Compound	Method	Result
the Σ9 (221)[1-10] symmetric tilt grain boundary in diamond-cubic C	r2SCAN	shortest C-C distance 1.49 Å
Σ11 (113)[1-10] symmetric tilt grain boundary in rock-salt TiC	r2SCAN	minimum C-C distance 1.40 Å; smallest distance between an carbon atom and any titanium atom 2.04 Å; minimum Ti-Ti distance 2.96 Å